DFT results

Compound & Theory & Shortest nearest-neighbour distance across the interface [angstrom] & Interfacial dipole [eV] \\
\hline
film of tetragonal V$_{3}$B$_{2}$(100) on trigonal BaSb$_{2}$O$_{6}$(11$\bar{2}$0) & r2SCAN+rVV10 & 1.89 & -0.353 \\